Computed values

ScCsO2 in Cmce was studied in r²SCAN, where its mass density equals 3.93 g cm⁻³, its energy above the lowest-energy combination of other phases equals 21 meV per atom and its cohesive energy per atom equals 5.46 eV/atom.

MgSe in P4332 was studied in derived from G0W0@HSE06, where its G0W0 correction to the HSE06 band gap equals 1.55 eV.

Fe2LiO3 in P21 was studied in r²SCAN, where its mass density equals 4.20 g cm⁻³, its energy above the lowest-energy combination of other phases equals 62 meV per atom and its cohesive energy per atom equals 4.94 eV/atom.

Within r²SCAN, CaTl2F4 in Pbam is found to have an E_form of -2.84 eV/atom.

Within r²SCAN+rVV10, Zn3GdP3 in P63/mmc (remark: the magnetic order is undecided) is found to have a magnetization M of 0.00 Bohr magnetons per atom.

Within PBE, alpha-VSr2O4 in I4/mmm is found to have a magnetization M of 0.00 Bohr magnetons per atom.

Within r²SCAN, Ba2PI in R-3m is found to have a r2SCAN electronic dielectric constant of 5.33.

Within r²SCAN+U, K2MnMo2O8 in P1 (remark: the magnetic order is undecided) is found to have a magnetization M of 0.00 Bohr magnetons per atom.

MnAsTe in P21/c was studied in r²SCAN, where its shear modulus equals 25 GPa and its Young's modulus E equals 66 GPa.

Within r²SCAN+rVV10, Ru2Br5Cl13 in P1 (remark: the magnetic order is undecided) is found to have a largest local moment of 1.17 μB, a magnetization of 0.00 T and an energy by which FM order is favored over the best competing order of -1 meV per magnetic atom.

Within r²SCAN, CaGeSi3 in R3m is found to have a magnetization M of 0.00 Bohr magnetons per atom.

Zr3Hf2Ge3 in P63/mcm was studied in r²SCAN, where its magnetization M equals 0.00 Bohr magnetons per atom.

KFeO2 in Ima2 was studied in r²SCAN+U, where its theoretical smallest direct gap equals 3.67 eV.

hexagonal perovskite NiRbCl3 was studied in r²SCAN+U+rVV10, where its E_form equals -1.57 eV/atom.

Within r²SCAN+U+rVV10, CrRb2BrCl3 in Aea2 is found to have a mass density of 3.29 g cm⁻³ and an energy above the lowest-energy combination of other phases of 2 meV per atom. When CrRb2BrCl3 (phase not stated) is measured, the density is 3.26 g/cm³.

Within HSE06+D3, CdInGaTe4 in I-4 is found to have an average volume per atom of 31.7 Å³/atom.